With r²SCAN, we obtain for tetragonal Y$_2$NiIr$_3$Ga$_4$ (P-4m2) an interband ε2 (3 eV) of 13 and an interband ε2 (5 eV) of 7.5.